When substitutional aluminum on the tantalum site in B-ditantalum pentoxide is calculated with DD-RSH-CAM, the off-center displacement of Al (charge state 0) is 0.29 Å.